formula & system & method & remark & result \\
\hline
the aqueous cleavage of the Si-N bond of Si(OH)3-NHSi(OH)3 (a cluster model of silicon nitride) by HF with H3O⁺ & 3 further explicit waters, etchant at 1 mol/L, its parts already together, associative path & r2SCAN-D4/SMD//B3LYP-D4 & this method missed its lab check & Gibbs energy of the reactant complex relative to the separated reactants (25 °C) 15.6 kJ/mol; Gibbs energy of the intermediate relative to the separated reactants (adduct, 25 °C) -30.9 kJ/mol; Gibbs energy of the second transition state relative to the separated reactants (Si-N breaks, 25 °C) -10.8 kJ/mol; Gibbs energy of the product complex relative to the separated reactants (25 °C) -77.5 kJ/mol \\
aqueous Ge-O scission with F⁻ as the etching species (GeF3-OGe(OH)3 cluster for GeO2) & microsolvated by 3 extra waters, 1 mol/L etchant, associative route & PBE0-D3(BJ)/SMD//B3LYP-D4 & this method missed its lab check & Gibbs energy of the reactant complex relative to the separated reactants (25 °C) 9.4 kJ/mol; Gibbs energy of the first intermediate relative to the separated reactants (adduct, 25 °C) -63.3 kJ/mol; Gibbs energy of the second transition state relative to the separated reactants (Ge-O forms, 25 °C) -48.6 kJ/mol; Gibbs energy of the second intermediate relative to the separated reactants (adduct, 25 °C) -78.7 kJ/mol; Gibbs energy of the third transition state relative to the separated reactants (3 H transfers, 25 °C) -48.0 kJ/mol; Gibbs energy of the third intermediate relative to the separated reactants (adduct, 25 °C) -63.4 kJ/mol \\
the aqueous oxidation of the Ge-Ge bond of Ge(GeH3)3-GeH3 (a cluster model of germanium) by H2O2 & 3 further explicit waters, etchant at 1 mol/L, one-step oxidation & r2SCAN-D4/SMD//B3LYP-D4 & this method missed its lab check & Gibbs energy of the reactant complex relative to the separated reactants (25 °C) 26.6 kJ/mol; Gibbs energy of the transition state relative to the separated reactants (2 Ge-O bonds form, Ge-Ge breaks, O-O breaks and H transfer, 25 °C) 111.9 kJ/mol; Gibbs energy of the product complex relative to the separated reactants (25 °C) -313.5 kJ/mol \\
aqueous reaction between the HF2⁻ anion and Si(CH2SiH3)(OH)2-CH2SiH3 (a cluster analogue of SiC or SiCO) that breaks the Si–C linkage & microsolvated by 3 extra waters, 1 mol/L etchant, associative route & r2SCAN-D4/SMD//B3LYP-D4 & this method missed its lab check & Gibbs energy of the reactant complex relative to the separated reactants (25 °C) 5.8 kJ/mol; Gibbs energy of the first transition state relative to the separated reactants (Si-F forms, 25 °C) 70.6 kJ/mol; Gibbs energy of the intermediate relative to the separated reactants (adduct, 25 °C) 47.9 kJ/mol; Gibbs energy of the second transition state relative to the separated reactants (Si-C breaks and 3 H transfers, 25 °C) 135.5 kJ/mol; Gibbs energy of the product complex relative to the separated reactants (25 °C) -92.8 kJ/mol \\
Ge–Si bond oxidation by H2O2 in aqueous solution for the Ge(OSiH3)(SiH3)2-SiH3 cluster model of SiGe beneath its native oxide & 1 M etchant, +3 explicit H2O, multi-step oxidation & PBE0-D3(BJ)/SMD//B3LYP-D4 & this method missed its lab check & Gibbs energy of the reactant complex relative to the separated reactants (25 °C) 26.7 kJ/mol; Gibbs energy of the first intermediate relative to the separated reactants (with the bond whole, 25 °C) 69.8 kJ/mol; Gibbs energy of the second intermediate relative to the separated reactants (with the bond broken and nothing in its place, 25 °C) 65.8 kJ/mol; Gibbs energy of the third transition state relative to the separated reactants (Ge-O forms, O-O breaks and 2 H transfers, 25 °C) 98.1 kJ/mol; Gibbs energy of the product complex relative to the separated reactants (25 °C) -401.3 kJ/mol \\
aqueous Ge–Ge bond scission in the Ge model cluster Ge(GeH3)(OH)2–GeH3 by HF & microsolvated by 3 extra waters, 1 mol/L etchant, associative route & ωB97M-V/SMD//B3LYP-D4 & this method missed its lab check & Gibbs energy of the reactant complex relative to the separated reactants (25 °C) 11.4 kJ/mol; Gibbs energy of the first intermediate relative to the separated reactants (adduct, 25 °C) 58.1 kJ/mol; Gibbs energy of the second transition state relative to the separated reactants (Ge-Ge breaks, 25 °C) 127.6 kJ/mol; Gibbs energy of the second intermediate relative to the separated reactants (with the bond broken and a new group on the center, 25 °C) 123.4 kJ/mol; Gibbs energy of the third transition state relative to the separated reactants (2 H transfers, 25 °C) 130.4 kJ/mol; Gibbs energy of the product complex relative to the separated reactants (25 °C) -6.5 kJ/mol \\
wet-etch step in which H3PO4 in water breaks the Si-O bond of the SiO2 cluster model Si(OSiH3)(OH)2-OH & microsolvated by 3 extra waters, 1 mol/L etchant, associative route & ωB97M-V/C-PCM//B3LYP-D4 & this method missed its lab check & Gibbs energy of the reactant complex relative to the separated reactants (25 °C) 9.9 kJ/mol; Gibbs energy of the first transition state relative to the separated reactants (Si-O forms and H transfer, 25 °C) 49.6 kJ/mol; Gibbs energy of the intermediate relative to the separated reactants (adduct, 25 °C) 48.3 kJ/mol; Gibbs energy of the second transition state relative to the separated reactants (Si-O breaks, 25 °C) 49.5 kJ/mol; Gibbs energy of the product complex relative to the separated reactants (25 °C) 4.9 kJ/mol \\
the aqueous cleavage of the Ge-H bond of Ge(SiH3)(OH)2-H (a cluster model of SiGe) by water & 3 further explicit waters, in pure water, associative path & ωB97M-V/C-PCM//B3LYP-D4 & this method missed its lab check & Gibbs energy of the reactant complex relative to the separated reactants (25 °C) 9.4 kJ/mol; Gibbs energy of the intermediate relative to the separated reactants (adduct, 25 °C) 100.8 kJ/mol; Gibbs energy of the second transition state relative to the separated reactants (Ge-H breaks and H transfer, 25 °C) 141.1 kJ/mol; Gibbs energy of the product complex relative to the separated reactants (25 °C) -13.9 kJ/mol \\